Calculated properties

compound; case; theory; remark; result
baddeleyite-type hafnium(IV) oxide; aluminum incorporated on the hafnium sublattice next to zirconium incorporated on the hafnium sublattice, charge 0, spin 1/2, about C1 symmetry, nucleus: Al with 6 O at 1.85 to 2.12 Å, part of the defect, 2.12 Å from the atom with the most spin; PBEsol on HSE06 geometries; a lower, rearranged state exists; "²⁷Al quadrupolar coupling constant 5.40 MHz; spin density integrated over the atom's Voronoi cell -0.006 electrons"
amorphous InGaZnO_x (In/Ga/Zn molar ratio 1/3/6); "Zn atom (bonded to 4 O; 2.69 Å from the defect) at interstitial H (charge -1; as a hydroxyl; nearest metals Zn at 2.4 Å, In at 2.6 Å, Ga at 2.6 Å, Ga at 2.6 Å and Zn at 2.7 Å)"; r2SCAN; "such values missed their lab check; a learned potential made the glass; metals trap two of the electrons, and in HSE06 such forms are almost never as stable as charge +1; the sign means little, as η is near 1"; "⁶⁷Zn quadrupole coupling constant (C_Q) 13.8 MHz; EFG asymmetry parameter η 0.93"